Ge4La2Pt3Zr in #115; DFT-r2SCAN; bare plasma frequency ω_pl: 3.05 eV; root-mean-square Fermi velocity: 4.19 ×10⁵ m/s; product of resistivity and mean free path: 26.6 ×10⁻¹⁶ Ω m²; lowest plasma frequency ω_p: 1.05 eV; Drude plasma energy (maximum over directions): 3.67 eV; ρλ along the most favorable axis: 19.1 ×10⁻¹⁶ Ω m²
Ba2Cs3O6Pu in #12; r2SCAN+U; average QTAIM atomic volume of Cs: 32.5 Å³; average QTAIM atomic volume of Ba: 25.0 Å³; average QTAIM atomic volume of Pu: 15.2 Å³; average QTAIM atomic volume of O: 16.4 Å³